DFT results

| Compound | Space group | Case | Method | Remark | log10 diffusivity (m²/s, T = 100 °C) | log10 diffusivity (m²/s, T = 400 °C) | log10 diffusivity (m²/s, T = 800 °C) | Activation energy for diffusion from the Arrhenius slope at 400 °C [eV] | log₁₀ of the diffusivity prefactor in m²/s at 400 °C |
|---|---|---|---|---|---|---|---|---|---|
| molybdenum phosphide | P-6m2, #187 | O interstitial migration, in the fastest direction, nearly isotropic | r2SCAN+rVV10 + harmonic transition-state theory on rescaled r2SCAN geometries and vibrations | not checked against measurements | -37.7 | -23.4 | -16.7 | 2.39 | -5.5 |